Within LDA, the (11-20) surface of GaAlNAs (P3m1) (3.5 Å film) is found to have an electron affinity χ of 3.30 eV. Within GGA-PBEsol, the (001) surface of trirutile magnesium ditantalate (13.8 Å film) is found to have an electron affinity χ of 4.81 eV. Within r2SCAN+D3(BJ), a 2D sheet of Sb₄SeTe₅ (No. 10) (3 layers) is found to have an electron affinity χ of 4.35 eV. A 2D sheet of Ga₂STe was studied in r²SCAN (remark: doubtful), where its electron affinity χ equals 3.72 eV. Within HSE06@PBE, the (10-10) surface of aluminum indium nitride (Al₅InN₆) (No. 157) (14.4 Å film) is found to have an electron affinity χ of 3.25 eV. The (11-20) surface of C₂HfSi (No. 160) (9.8 Å film) was studied in HSE06@PBE, where its electron affinity χ equals 2.63 eV. Within LDA, a sheet of 3R-MoSSe (R3m) (4 layers) (remark: doubtful) is found to have an electron affinity χ of 5.92 eV. Within PBE+D3(BJ), the (11-20) surface of indium gallium aluminum arsenide (InGaAlAs₃) (No. 156) (6.2 Å film) is found to have an electron affinity χ of 4.74 eV. Within HSE06@PBE, the (010) surface of AlAsGaP (No. 26) (13.6 Å film) is found to have an electron affinity χ of 3.85 eV. A sheet of 3R-MoSe2 (R3m) (1 layer) was studied in r2SCAN+rVV10, where its electron affinity χ equals 3.87 eV. The (100) surface of CCl₂N₂Sr₂ (No. 12) (9.5 Å film) was studied in HSE06@PBE, where its electron affinity χ equals 1.01 eV. The (0001) surface of quartz-type germanium oxide (5.7 Å film) was studied in LDA, where its electron affinity χ equals 6.44 eV. Within GGA-PBE, the (100) surface of potassium magnesium arsenide (KMgAs) (No. 129) (9.2 Å film) is found to have an electron affinity χ of 2.60 eV. Within RPBE, the (11-20) surface of magnesium gold titanium germanide (MgAu₂TiGe₂) (No. 160) (4.3 Å film) is found to have an electron affinity χ of 4.14 eV. The (11-20) surface of Al₂PSb (No. 160) (8.3 Å film) was studied in LAK, where its electron affinity χ equals 3.98 eV. The (11-20) surface of sodium beryllium arsenide (NaBeAs) (No. 194) (7.6 Å film) was studied in SCAN, where its electron affinity χ equals 2.72 eV.